Computed values

## MgNiO3 [R-3], neutral Ni vacancy, 40-atom cell
DFT (PBEsol) results
total spin magnetic moment of the cell: 4 μ_B
maximum site-projected spin moment: 0.459 μ_B

## Al8As3Sb5 [Pm], neutral Al vacancy (site 4 of 6), 64-atom cell
TASK results
remark: doubtful: the moment doesn't fit the electron count, so bands are partly filled on this k-mesh
total spin magnetic moment of the cell: 1.254 μ_B
maximum site-projected spin moment: 0.231 μ_B

## Mn2SCl2 [C2/m], Cr replacing Mn, 1 in 12
DFT-LDA results
total spin magnetic moment of the cell: 1 μ_B
maximum site-projected spin moment: 4.413 μ_B

## BeZn2STe2 [P6_3mc], Cl replacing S, 1 in 8
hybrid DFT (HSE06) results
remark: doubtful
total spin magnetic moment of the cell: 0.000 μ_B
maximum site-projected spin moment: 0.000 μ_B

## LiRuF6 [P312], neutral Li self-interstitial, 24-atom cell
DFT (r2SCAN) results
total spin magnetic moment of the cell: 8 μ_B
maximum site-projected spin moment: 1.981 μ_B

## Mg2Zn3S4Te [Cm], neutral Cu interstitial, 30-atom cell
r²SCAN+D3(BJ)-ATM results
remark: doubtful: the moment doesn't fit the electron count, so bands are partly filled on this k-mesh
total spin magnetic moment of the cell: 0.886 μ_B
maximum site-projected spin moment: 0.064 μ_B

## β-CrAsO4, Pb replacing Cr, 1 in 8
DFT (r2SCAN) results
total spin magnetic moment of the cell: 20 μ_B
maximum site-projected spin moment: 2.575 μ_B

## thortveitite-type In2Ge2O7 [C2/m], Mn replacing Ge, 1 in 6
r²SCAN+rVV10 results
total spin magnetic moment of the cell: 3 μ_B
maximum site-projected spin moment: 2.425 μ_B

## Zn3Ta2O8 [C2/c], Cr replacing Ta, 1 in 4
DFT (r2SCAN) results
total spin magnetic moment of the cell: 1 μ_B

## MgGa4O7 [C2/c], Na replacing Mg, 1 in 4
DFT (r2SCAN) results
total spin magnetic moment of the cell: 1 μ_B
maximum site-projected spin moment: 0.264 μ_B

## 2H-MoTe2 [P6_3/mmc], Ca replacing Mo, 1 in 8
rev-vdW-DF2 results
remark: doubtful
total spin magnetic moment of the cell: 0.276 μ_B
maximum site-projected spin moment: 0.059 μ_B

## CdSnO2 [P2_1/m], In replacing Sn (site 1 of 2), 1 in 8
rVV10 results
total spin magnetic moment of the cell: 1 μ_B
maximum site-projected spin moment: 0.068 μ_B

## Na2PbMnBr6 [R3], neutral Na vacancy (site 2 of 2), 30-atom cell
DFT (r2SCAN) results
total spin magnetic moment of the cell: 14 μ_B
maximum site-projected spin moment: 4.595 μ_B

## BaCaBiBr [R-3m], neutral Bi vacancy, 32-atom cell
DFT (r2SCAN) results
total spin magnetic moment of the cell: 1 μ_B
maximum site-projected spin moment: 0.053 μ_B

## H6CdI2C2N2O2 [P-1], neutral I vacancy, 30-atom cell
DFT-LDA results
total spin magnetic moment of the cell: 0.935 μ_B
maximum site-projected spin moment: 0.194 μ_B

## α-La2W2O9, Ta replacing W (5-fold site), 1 in 4
r²SCAN+D3(BJ) results
total spin magnetic moment of the cell: 1 μ_B
maximum site-projected spin moment: 0.472 μ_B